First-principles data

Within r2SCAN with HSE06 band edges, crystalline Ru3Cd/HfO2, interfacial oxygen 4.5 nm⁻² (remark: a learned potential made the glass; doubtful) is found to have a p-type SBH of 2.863 eV.

Within r2SCAN with HSE06 band edges, Sn3La/ZrO2 (remark: a learned potential made the glass; doubtful) is found to have a p-type SBH of 4.204 eV.

MoSn on amorphous ZrO2 was studied in r2SCAN with HSE06 band edges (remark: a learned potential made the glass; doubtful), where its p-type SBH equals 3.501 eV.

Within r2SCAN with hybrid band edges, Sr0.5Ti0.5O0.91N0.39/GaN (remark: a learned potential made the glass) is found to have a hole tunneling barrier of -0.276 eV.

Within r2SCAN+rVV10 with HSE06 band edges, the LaPb3 (100)/Bi4Ge3O12 (100) interface (remark: this method failed a lab check: a barrier's change between two metals on one substrate) is found to have a p-type SBH of 3.54 eV.

Ca0.7Ti0.3O0.79N0.34/GaN was studied in r2SCAN with hybrid band edges (remark: a learned potential made the glass), where its hole tunneling barrier equals -0.084 eV.

amorphous Ga2Zr2O7 on GaN was studied in r2SCAN with hybrid band edges (remark: a learned potential made the glass), where its hole tunneling barrier equals 1.136 eV.

largely disordered Ba3Ni on amorphous HfO2 with 2 O/nm² between them was studied in r2SCAN with HSE06 band edges (remark: a learned potential made the glass; doubtful), where its p-type SBH equals 4.597 eV.